Simulation summary

With DFT-PBEsol, we obtain for alpha-Zr a density of states within about 0.2 eV of the Fermi energy of 1.011 states/eV per atom.

Calculations on MoRuN2 [R-3m, rhombohedral] (P = 6 GPa) with DFT-r2SCAN yield a density of states within about 0.2 eV of the Fermi energy of 0.707 states/eV per atom and an avg. Fermi velocity vF of 4.529 10⁵ m/s.

Calculations on Cu2PF [R-3m, rhombohedral] with DFT (LDA) yield a density of states within about 0.2 eV of the Fermi energy of 0.327 states/eV per atom and an avg. Fermi velocity vF of 5.810 10⁵ m/s.

Calculations on AlAgCo [I4mm, tetragonal] (+1.6% [001] uniaxial strain) with RPBE (remark: doubtful) yield a density of states within about 0.2 eV of the Fermi energy of 0.498 states/eV per atom.

Calculations on Sn2V3Nb3 [R32, rhombohedral] (+1.6% biaxial strain in (0001), no Poisson relaxation) with RPBE yield a density of states within about 0.2 eV of the Fermi energy of 1.303 states/eV per atom.

Calculations on PdPtSi2 [Pmn21, orthorhombic] with SCAN yield a density of states within about 0.2 eV of the Fermi energy of 0.219 states/eV per atom.

Calculations on Ni6PtFe [P4/mmm, tetragonal] (-4.5% equibiaxial strain in (001)) with DFT-PBEsol yield a density of states within about 0.2 eV of the Fermi energy of 1.276 states/eV per atom, a spin polarization near the Fermi level of -62.20 %, a largest local magnetic moment (spin contribution) of 2.750 μB and an avg. in-plane stress (+ = tension) of -17.61 GPa.

With DFT-PBEsol, we obtain for hexagonal Pt2Si (+3% [1-100] uniaxial strain) a density of states within about 0.2 eV of the Fermi energy of 0.195 states/eV per atom, a strain energy per atom of 3.156 meV/atom and a σ (uniaxial, tension positive) of 2.583 GPa.

Calculations on In2AuSb2 [P-1, triclinic] (+1.5% equibiaxial strain in (001)) with r2SCAN+D3(BJ) yield a density of states within about 0.2 eV of the Fermi energy of 0.344 states/eV per atom.

With MS2, we obtain for W4N3 [I4/mmm, tetragonal] a density of states within about 0.2 eV of the Fermi energy of 0.664 states/eV per atom.

With SCAN, we obtain for Ge2SbGaTe5 [P3m1, trigonal] a density of states within about 0.2 eV of the Fermi energy of 0.267 states/eV per atom.

With WC, we obtain for NiVAs2 [Pmn21] a density of states within about 0.2 eV of the Fermi energy of 0.642 states/eV per atom, a spin polarization near the Fermi level of -31.86 % and a largest local magnetic moment (spin contribution) of 0.700 μB.

With DFT-PBE, we obtain for PtAg [P-6m2] a density of states within about 0.2 eV of the Fermi energy of 0.386 states/eV per atom and an avg. Fermi velocity vF of 8.785 10⁵ m/s.

With DFT (LDA), we obtain for AgLi2Ge [Fm-3m, cubic] a density of states within about 0.2 eV of the Fermi energy of 0.274 states/eV per atom, an avg. Fermi velocity vF of 10.52 10⁵ m/s, a GH of 28.32 GPa, a Hill-averaged Young's modulus of 74.38 GPa, an elastic constant C11 of 76.33 GPa and an elastic constant C12 of 61.49 GPa.

Calculations on GaCuTe2 [C2/m, monoclinic] with DFT-r2SCAN yield a density of states within about 0.2 eV of the Fermi energy of 0.584 states/eV per atom and an avg. Fermi velocity vF of 6.611 10⁵ m/s.

Calculations on NbTiSr2O6 [P4/mmm, tetragonal] (+3% equibiaxial strain in (001)) with DFT (LDA) yield a density of states within about 0.2 eV of the Fermi energy of 0.226 states/eV per atom.